Simulation summary

According to EAM (force field), a (10-11)-oriented hcp Ru surface (No. 194) (t_film = 10.2 Å) has a specific surface energy of 2.98 J/m^2.
At the DFT-PBEsol level, Ni3AgCu4 (Pmm2) shows an electronic DOS in a window of about ±0.4 eV centered on the Fermi energy of 1.015 states/eV per atom, a spin polarization P close to the Fermi level of -5.61 % and a largest single-site spin moment (m_max) of 0.081 Bohr magnetons.
At the DFT (LDA) level, a (001)-oriented Co4Ir surface (No. 139) (t_film = 8.5 Å) shows an electronic DOS in a window of about ±0.2 eV centered on the Fermi energy of 1.675 states/eV per atom, a spin polarization P close to the Fermi level of -33.31 % and a largest single-site spin moment (m_max) of 1.796 Bohr magnetons.
According to DFT-HSE06, Pt_{Cu} in AlCu2Ti (No. 194) (1/16 substitution) has an electronic DOS in a window of about ±0.4 eV centered on the Fermi energy of 0.327 states/eV per atom.
At the DFT-HSE06 level, Pb substituting for Zr (next to 6 C) in Zr8In2C3N3 (P-3m1) (1 in 24) shows an electronic DOS in a window of about ±0.4 eV centered on the Fermi energy of 0.240 states/eV per atom.
At the DFT-r2SCAN level, Nb_{Ti} in Pd9FeTi2 (No. 123) (1/8 substitution) shows a length of lattice vector a of 3.886 Å, a unit cell dimension c of 11.68 Å, a mean dopant–neighbour distance over the 12 closest atoms of 2.752 Å and a relative change in mean atomic volume of 0.317 %.
At the r2SCAN+rVV10 level, Fe_{Cu} in Al5CuIr4 (No. 123) (1/4 substitution) shows an electronic DOS in a window of about ±0.4 eV centered on the Fermi energy of 0.191 states/eV per atom, a spin polarization P close to the Fermi level of -5.63 %, a total spin moment m_s of the cell of 1.374 Bohr magnetons and a largest single-site spin moment (m_max) of 1.673 Bohr magnetons.
At the r2SCAN+SOC level, a (110)-oriented Mo4W3Ta4 surface (No. 12) (t_film = 13.3 Å) shows a work function φ of 4.54 eV.
At the DFT-HSE06 level, Al_{Ni}⁰ (site 2 of 3) in AlNi4Sr2Ge3 (No. 115) (supercell size: 30 atoms) shows an electronic DOS in a window of about ±0.4 eV centered on the Fermi energy of 0.465 states/eV per atom.
At the DFT (LDA) level, a film, in (11-20) orientation, of Al3GaP3As (ca. 10 Å thick, in the ordered crystal's own setting, outermost As sites occupied by Sb) shows an ionization potential (IP) of 5.60 eV.
According to DFT-r2SCAN, a neutral O vacancy (next to 1 Sn and 2 Zn) in Sn2ZnO3 (Pmn21) (24-atom cell, from the pure elements) (remark: doubtful: it includes the strain energy of another functional's geometry) has a ΔE_f of 3.94 eV.
At the HSE06+D3(BJ) level, the (010) surface of LaCO (C2/m) (7.9 Å film) shows a conduction band minimum below the vacuum level of 1.17 eV.
According to DFT-PBEsol, the (010) surface of Cu2GeS3 (Cmc21) (9.6 Å film) has an ionization potential (IP) of 5.01 eV.
At the AM05 level, Mg_{Sc}⁰ in HfSc2Mg (No. 123) (supercell size: 48 atoms) shows an electronic DOS in a window of about ±0.4 eV centered on the Fermi energy of 1.073 states/eV per atom.
At the DFT-PBEsol level, Zn_{Al} (next to 6 Al, 4 Co and 4 Cu) in Al5Cu2Ni2Co (No. 99) (1/20 substitution) (remark: doubtful) shows a substitution energy E_sub of 0.63 eV.
At the HSEsol level, a (11-20)-oriented PdVS2 surface (No. 187) (t_film = 6.1 Å) shows a work function φ of 4.96 eV.